WMo2ReS8 (P3m1, trigonal), under biaxial strain of -1% in the (0001) plane by PBE+D3(BJ) → strain normal to the (0001) plane 0.573 %
Hf4Zr2CP5 (Cm, monoclinic) by r2SCAN → density of states within about 0.4 eV of the Fermi level 0.361 states/eV per atom
InAlN2 (R-3m, rhombohedral), under biaxial strain of +0.5% in the (0001) plane by HSE06@PBE → calculated smallest direct gap 3.462 eV; vs experiment: Al0.5In0.5N (alloy, wurtzite, P63mc): optical gap = 2.56 eV (film, sputtered on sapphire, degenerate n-type 10^20-10^21 cm-3, Burstein-Moss shifted)
In2AlAs3 (I-4m2) by MACE-MPA-0 (machine-learned potential) → elastic constant C44 35.93 GPa